* gas-phase dissociation GeCl3(OEt)⁺ → GeCl3⁺ + OEt: ωB97M-V//ωB97X-D3(BJ) (remark: not checked against measurements; a structure keeps a stray imaginary mode; the ion is at best metastable) dissociation energy at 0 K 2.01 eV
* the reaction BH2* → BH* + H* on Mo(110): r²SCAN+rVV10//rev-vdW-DF2 (remark: the same calculation in rev-vdW-DF2 missed its lab check) activation barrier from the adsorbed reactant 0.40 eV
* the gas-phase reaction BF3 + NH3 → BF2(NH2) + HF: ωB97M(2)//PBE0-D3(BJ) (remark: not checked against measurements) reaction enthalpy at 298 K 21.6 kJ/mol
* Ca/Ti co-doped rocksalt AlN with 12.5% Ca and 12.5% Ti on the cation sites, fully relaxed Al$_{36}$Ca$_{6}$Ti$_{6}$N$_{48}$ supercell, one special quasi-random structure: DFT (r2SCAN) (remark: not checked against measurements) lattice constant a 4.189 Å
* α-cristobalite SiO2(101) with 4.9 single silanols per nm², reaction O-AlMe(OiPr)* + H2O + H2O → O-Al(OH)(OiPr)* + CH4 + H2O (co-reactant's ligand exchange; following O-H* + AlMe2(OiPr) → O-AlMe(OiPr)* + CH4; the grafted Al is bonded to one O and one OH of the surface), 1.63 nm² cell: r²SCAN+rVV10 zero-point correction to the activation barrier (from the adsorbed state) -0.10 eV, zero-point correction to the transition-state energy (relative to the separated reactants) 0.12 eV, zero-point correction to the co-adsorption energy of both molecules before reaction 0.23 eV, zero-point correction to the reaction energy (from the separated reactants to the separated products) 0.04 eV
* diffusion of the interstitial O along the (211) twin boundary in θ-CuAl2: DFT (r2SCAN) (remark: not checked against measurements) segregation energy from the same defect in bulk CuAl2 (negative if bound) -0.39 eV
* electron-induced heterolytic cleavage SiHBr → SiH⁺ + Br⁻ in the gas phase: ωB97M-V//ωB97X-D3(BJ) (remark: not checked against measurements) thermochemical threshold energy at 0 K 8.25 eV
* hydroxylated ($\bar{1}$11) face of monoclinic-phase HfO$_{2}$ bearing 2.3 terminal and 2.3 bridging OH groups per square nanometer, C atom (bonded to 3 H and C) of intact adsorbed butanal, adsorbed at a surface density of 0.76 × 10¹⁴ per cm²: r²SCAN ΔSCF on r²SCAN+rVV10 geometries (remark: not checked against measurements; a bond of the surface opens) core-level C 1s binding-energy shift (relative to C bonded to 3 H and C in gaseous butanal) -1.04 eV, initial-state part of the C 1s shift (relative to C bonded to 3 H and C in gaseous butanal) -0.17 eV, final-state (screening) part of the C 1s shift (relative to C bonded to 3 H and C in gaseous butanal) -0.87 eV